* TiVN2 in Pmm2, +1% biaxial strain parallel to (010): PET-MAD-S 1.6 (machine-learned potential) volume 9 A^3/atom
* TiNb5W2C4 in Pm, +1.6% uniaxial strain along [001]: AM05 volume 13 A^3/atom